We ran r2SCAN-L on a Pt atom occupying an Au lattice site (PtAu) (next to 10 Au and 2 Ni) in NiAu₇ (No. 225) (1 out of 28) (remark: doubtful) and found that its DOS within ~0.4 eV of EF is 0.522 states/eV per atom.